Task: estimate the HSE result for TmZnSn (P6₃/mmc).
Answer: net magnetic moment 0.34 μB/atom

Task: estimate the LAK result for double perovskite Sr₂CoReO₆ (remark: doubtful).
Answer: net magnetic moment 0.20 μB/atom

Q: What does N12-SX give for Ba2UMnS6 (Fm-3m)?
A: The net magnetic moment is 0.50 μB/atom.

Q: What does GGA-PBEsol give for Y₅CoAg₄ (P4/mmm)?
A: The net magnetic moment is 0.06 μB/atom.

Q: What does r²SCAN+rVV10 give for Ba2RuBiO6 (Fm-3m) (remark: not the ground state)?
A: The net magnetic moment is 0.30 μB/atom.

Q: What does GGA-PBEsol give for NaMnO2 (P2/c)?
A: The net magnetic moment is 0.00 μB/atom.

Task: estimate the optPBE-vdW result for Gd3SnC (Pm-3m) (on the lattice of Gd3SnO).
Answer: net magnetic moment 4.27 μB/atom

Task: estimate the PBEsol+SOC result for KSmSe₂ (R3̄m) (on the lattice of KSmTe2).
Answer: net magnetic moment 1.24 μB/atom

Q: What does LDA give for NpSi (P2₁/m) (+3% biaxial strain in the (100) plane)?
A: The net magnetic moment is 0.00 μB/atom.

Q: What does LDA give for Ti₃CrSe₈ (P3̄m1)?
A: The net magnetic moment is 0.21 μB/atom.

Q: What does GGA-PBEsol give for TaCr₂MnO₈ (Cm)?
A: The net magnetic moment is 0.67 μB/atom.

Task: estimate the HSEsol result for MnPt₅Ga₄ (P4/mmm).
Answer: net magnetic moment 0.46 μB/atom

Q: What does GGA-PBEsol give for NpAlGa (P6/mmm) (+1.2% biaxial strain in the (0001) plane)?
A: The net magnetic moment is 1.20 μB/atom.

Task: estimate the PBEsol+SOC result for AmO2 (I41/amd).
Answer: net magnetic moment 1.54 μB/atom

Q: What does mBJ give for TlMnF₃ (Pm3̄m) (+2% uniaxial strain along [001], other dimensions held)?
A: The net magnetic moment is 0.00 μB/atom.

Task: estimate the GGA-PBEsol result for NpNi₂Si₂ (I4/mmm) (+2.25% biaxial strain in the (110) plane, other dimensions held).
Answer: net magnetic moment 0.00 μB/atom

Q: What does r²SCAN give for Y₄FeRuCo₂ (Pm) (+0.75% biaxial strain in the (010) plane)?
A: The net magnetic moment is 0.37 μB/atom.

Task: estimate the B1WC result for clinopyroxene MnGeO₃ (spins ferromagnetic).
Answer: net magnetic moment 1.00 μB/atom

Task: estimate the r²SCAN result for MnIr₂Ga₄ (R3̄m).
Answer: net magnetic moment 0.49 μB/atom

Q: What does LDA give for VMo₃SSe₇ (P3m1)?
A: The net magnetic moment is 0.07 μB/atom.

Q: What does r²SCAN give for Mn₂RuAuSb₂ (P4̄m2) (+1% uniaxial strain along [110])?
A: The net magnetic moment is 1.29 μB/atom.

Q: What does HSE give for Rh₇Ni₅ (Pmm2)?
A: The net magnetic moment is 0.74 μB/atom.

Task: estimate the rev-vdW-DF2 result for VPtS2Se2 (Pm).
Answer: net magnetic moment 0.16 μB/atom

Q: What does r²SCAN give for CrFeCo4Al2 (R-3m)?
A: The net magnetic moment is 1.01 μB/atom.

Q: What does r²SCAN give for MnNi6Ga (P-6m2)?
A: The net magnetic moment is 0.84 μB/atom.

Task: estimate the r²SCAN result for C₆H₁₈Cr₂N₁₂ (R3̄) (-1.6% uniaxial strain along [1-100]).
Answer: net magnetic moment 0.16 μB/atom

Q: What does r²SCAN give for ZnMoCl₆ (R3̄)?
A: The net magnetic moment is 0.25 μB/atom.

Q: What does GGA-PBEsol give for MnFe4Pt3 (Pm) (+1% biaxial strain in the (001) plane)?
A: The net magnetic moment is 0.00 μB/atom.

Q: What does GGA-PBEsol give for Co₄Cu₅ (I4/mmm)?
A: The net magnetic moment is 0.70 μB/atom.

Task: estimate the GGA-PBEsol result for Sc₃HfCo₄ (Pmmm) (spins alternating (010) planes) (remark: doubtful).
Answer: net magnetic moment 0.00 μB/atom

Q: What does LDA+U give for KPuCO₅ (P6₃/mmc)?
A: The net magnetic moment is 0.38 μB/atom.

Q: What does HSE give for Ni₈Al (I4/mmm)?
A: The net magnetic moment is 0.63 μB/atom.